bare Ru(0001) versus amorphous HfO2 with 6.7 OH per nm², initial uptake of bis(ethylcyclopentadienyl)ruthenium after the inhibitor butylphosphonic acid (100 Pa; a full layer wherever it stays), precursor at 10 Pa by transition-state theory on r2SCAN+rVV10 (no better than guessing on published processes) (remark: this method missed its lab check on sticking probabilities; first steps on ideal surfaces, not a film's selectivity; one patch of a glass that a learned potential made; this approach missed its lab check on selectivity; uptake on HfO2 is rough; uptake on Ru(0001) may be too low) -> log10(R_Ru(0001)/R_HfO₂) for uptake at 150 °C -55.0, log10(R_Ru(0001)/R_HfO₂) for uptake at 250 °C -44.4